DFT results

Crystal & Method & Remark & Reaction energy relative to isolated adsorbed species, without coadsorbate interactions [eV] \\
\hline
surface reaction CCCHCHCC_ads → CHCHCC_ads + C2_ads over Mo(111) & r²SCAN+rVV10//rev-vdW-DF2 & not checked against measurements & -0.14 \\